First-principles data

r2SCAN run on tetragonal Y₈MnFe₄Sc₂GaO₂₄ (I4₁) finished: bulk modulus = 150 GPa
r2SCAN run on Lu2FeRuC2 (Pmmm) finished: formation energy from the elements = -0.3 eV per atom
r2SCAN run on monoclinic Cu₂PdGeO₅ (P2₁) finished: maximum local moment m_max = 0.61 μB, magnetic polarization J = 0.00 T, ferromagnetic stabilization energy relative to the lowest competing magnetic order = -32 meV per magnetic atom
r2SCAN run on monoclinic Be₄SiN₄ (P2/m) finished: ρ_calc = 3.10 g cm⁻³, decomposition energy (negative if stable) = 310 meV per atom, E_coh = 5.32 eV per atom
r2SCAN+rVV10 run on monoclinic CdAlSbSe (Cc), (010) surface finished: E_vac − E_VBM = 5.3 eV
PBEsol run on cubic Hf₃VRu₈Ge₄ (Pm3̄m) finished: modulus of elasticity in shear = 112 GPa, Young's modulus = 291 GPa
r2SCAN run on hexagonal TiRu₂ (P6₃/mmc) finished: average volume per atom = 15 Å3/atom
r2SCAN+U run on orthorhombic BaNi₂HfO₆ (Pmm2) finished: average volume per atom = 12 Å3/atom
r2SCAN+rVV10 run on monoclinic V₂MoSe₆ (C2/m) finished: average volume per atom = 20 Å3/atom
HSE06+D3 run on Al2TiS4 (Pnma) finished: average volume per atom = 18 Å3/atom
SCAN run on cubic La₃AlO (Pm3̄m) finished: formation energy from the elements = -1.5 eV per atom
r2SCAN+rVV10 run on tetragonal ZnRh₂SiS₆ (P4₂/nmc) finished: theoretical minimum direct band gap = 0.77 eV